First-principles data

Within r²SCAN+U+rVV10, Cl6 H1 Mn1 Rb2 [I4/mmm, No. 139] is found to have a formation energy of -1.56 eV atom⁻¹. Li1 S8 Tl3 Zr3 [R-3m, No. 166] was studied in r2SCAN, where its calculated lowest direct bandgap equals 1.01 eV and its calculated Eg (with SOC) equals 0.98 eV. Ag4 In1 Zn1 [C2/m, No. 12] was studied in r2SCAN, where its average interband ε₂ between 800 and 2500 nm equals 30. Ba2La2Cu2Fe2O11 [P4mm] was studied in HSE06, where its largest unsigned sphere-projected magnetic moment among iron sites equals 3.83 μB, its largest unsigned sphere-projected magnetic moment among copper sites equals 0.91 μB and its largest unsigned sphere-projected magnetic moment among oxygen sites equals 0.11 μB. Eu1 Lu2 O4 [Pnma, No. 62] was studied in r2SCAN, where its incompressibility equals 135 GPa. Within r2SCAN, C3 P3 W2 Zr4 [C2/c, No. 15] is found to have an unscreened plasma frequency of 2.76 eV, a root mean square (RMS) electron velocity on the Fermi surface of 4.01 ×10⁵ m/s, a resistivity–mean free path product (ρλ) of 27.0 ×10⁻¹⁶ Ω m², a minimum plasma frequency of 2.52 eV, a maximum plasma frequency of 2.97 eV and a ρ × λ (best axis) of 23.7 ×10⁻¹⁶ Ω m². Gd4CrOS6 [Cc] was studied in r2SCAN, where its average spin moment per Cr atom including induced moments equals 4 μB. Within r2SCAN, C3 P1 Ti4 [R-3m, No. 166] is found to have an imaginary part of the dielectric constant due to interband transitions at 3 eV of 15 and an imaginary part of the dielectric constant due to interband transitions at 5 eV of 11. Within r²SCAN+rVV10, Cs1 S3 Sn1 Tl1 [P-1, No. 2] is found to have an average QTAIM charge of Cs of 0.83 e, an average QTAIM charge of Tl of 0.60 e, an average QTAIM charge of Sn of 1.54 e and an average QTAIM charge of S of -0.99 e. Ga5 Rh3 [P-1, No. 2] was studied in r2SCAN, where its incompressibility equals 152 GPa. Within r2SCAN, Ge1 Se1 Ti1 [P4/nmm, No. 129] is found to have a CIELAB lightness L* of 77, an a* coordinate in CIELAB color space of 0.00, a b* of 0.00 and a chroma C* of 0.00. Pd3CuZn6 [P21/m] was studied in r2SCAN, where its shortest Cu–Zn distance equals 2.51 Å, its shortest Pd–Zn distance equals 2.56 Å and its Zn–Zn nearest-neighbor distance equals 2.63 Å. Within r²SCAN+rVV10 shifted to the HSE06 gap, I2 Pd1 S6 [P-1, No. 2] is found to have an index of refraction at 14° to the a-axis for a wavelength of 589 nm of 2.68, a refractive index at 589 nm in a direction 54° from the b axis of 3.24 and a n at 589 nm along the indicatrix axis 23° from the crystallographic c axis of 3.41. inverse spinel Ni2FeS4 [Imma, No. 74] was studied in r2SCAN, where its Curie temperature equals 286 K, its TMF equals 405 K, its θCW equals 405 K and its magnon bandwidth W equals 268 meV. Within r2SCAN, In2 Rh1 Y1 [Cmcm, No. 63] is found to have a C11 of 135 GPa, a C12 of 73.1 GPa, a C13 of 96.0 GPa, a C22 of 131 GPa, a C23 of 77.2 GPa and a C33 of 112 GPa. Ho1 Pd1 Sn1 [Pnma, No. 62] was studied in r2SCAN, where its N(EF) including spin-orbit coupling equals 0.41 per eV per atom. Within r2SCAN, Au2 Nb1 Ta2 [I4/mmm, No. 139] is found to have an average interband ε₂ between 800 and 2500 nm of 30. Within r2SCAN, Ir1 Ni1 Si4 Y2 [Amm2, No. 38] is found to have a wavelength of the reflectance dip of 650 nm and a reflectivity at the dip wavelength of 46 %. Within HSE06, Rb4InBr5 [I4] is found to have a calculated lowest direct bandgap of 3.92 eV and a calculated Eg (with SOC) of 3.85 eV. Within r²SCAN+U, Mn1 O24 P6 V3 [P1, No. 1] is found to have a hole mass mh at 2° off the b-axis of 19 m0. Within r²SCAN+rVV10, Na4 Pu1 Se8 Y3 [R-3m, No. 166] is found to have an occupation n_4d per Y atom of 1.8, an occupation n_6d per Pu atom of 2.1, an occupation n_5f per Pu atom of 5.3, a normalized first moment of the occupied Pu 5f projected density of states about the VBM of -0.56 eV, an occupation n_4p per Se atom of 4.8 and a normalized first moment of the occupied Se 4p projected density of states about the VBM of -2.49 eV. Within r2SCAN, Ba2 Mg1 Pt3 Sn4 [P-4m2, No. 115] is found to have an imaginary part of the dielectric constant due to interband transitions at 3 eV of 7.9 and an imaginary part of the dielectric constant due to interband transitions at 5 eV of 6.9. Al2 C2 Nb3 Ti1 [P3m1, No. 156] was studied in r2SCAN, where its Ti 3d PDOS at EF (states/eV/Ti atom) equals 0.82, its Nb 4d PDOS at EF (states/eV/Nb atom) equals 0.56, its Al 3p PDOS at EF (states/eV/Al atom) equals 0.15 and its C 2p PDOS at EF (states/eV/C atom) equals 0.068. Within r2SCAN, Rh4Sn3P [Pm] is found to have a CIELAB lightness L* of 76, an a* coordinate in CIELAB color space of 1, a b* of 4 and a chroma C* of 4. Within r2SCAN, Rh6 Sn6 Sr1 [Immm, No. 71] is found to have a real dielectric function ε1(633 nm) of 1.7 and an Im(ε) at 633 nm of 17. Within r2SCAN, Ba3 Rh7 Zn2 [R-3m, No. 166] is found to have an occupation n_5p per Ba atom of 5.9, a barycentre of the filled part of the Ba 5p band referenced to the Fermi energy of -12.77 eV, an occupation n_4d per Rh atom of 8.6, a barycentre of the filled part of the Rh 4d band referenced to the Fermi energy of -1.74 eV, an occupation n_3d per Zn atom of 10 and a barycentre of the filled part of the Zn 3d band referenced to the Fermi energy of -6.84 eV. Within r2SCAN, Au2 Ge1 Sn1 Sr1 [P4/nmm, No. 129] is found to have a spectral width of the indefinite-permittivity range of 0.00 eV and an average interband ε₂ between 800 and 2500 nm of 23. Cl6 Rb3 V1 [C2/c, No. 15] was studied in HSE06, where its calculated lowest direct bandgap equals 3.05 eV. Ag1 Cu1 F8 Sr2 [P-1, No. 2] was studied in HSE06, where its calculated lowest direct bandgap equals 3.63 eV. RhSbTe [P213] was studied in r2SCAN, where its electric field gradient Vzz at Te equals 10.8 ×10²¹ V/m² and its Te-site field-gradient asymmetry parameter equals 0.00. Within r2SCAN, Ca1 Sc5 Zn6 [Immm, No. 71] is found to have a CIELAB lightness L* of 75, an a* coordinate in CIELAB color space of 2, a b* of 1 and a chroma C* of 3. F6 Mg1 Mn1 [R-3, No. 148] was studied in r²SCAN+U, where its electric field gradient Vzz at Mg equals -0.137 ×10²¹ V/m², its Mg-site field-gradient asymmetry parameter equals 0.00, its Mg quadrupolar coupling magnitude equals 0.658 MHz, its highest nuclear quadrupole resonance frequency of magnesium equals 0.197 MHz, its electric field gradient Vzz at Mn equals -0.173 ×10²¹ V/m² and its Mn-site field-gradient asymmetry parameter equals 0.00.